Simulation summary

* CoPtNi2Si4 in P2_1/m, monoclinic: SevenNet-0 (machine-learned potential) (remark: without LO-TO splitting) ω_max(Γ) 392 cm⁻¹
* Ba2TiPbO6 in Fm-3m, cubic: DFT (r2SCAN) (remark: doubtful: it includes the strain energy of another functional's geometry) formation energy -2.66 eV atom⁻¹